{"compound": "tetragonal strontium zirconium ruthenium oxide Sr₂ZrRuO₆", "space_group": "I4/m, no. 87", "method": "MACE-MPA-0 (machine-learned potential)", "remark": "doubtful: the cell and its end members may not have kept one structure", "mixing enthalpy with respect to I4/mcm SrRuO₃ and I4/mcm SrZrO₃ [meV per atom]": -8.045}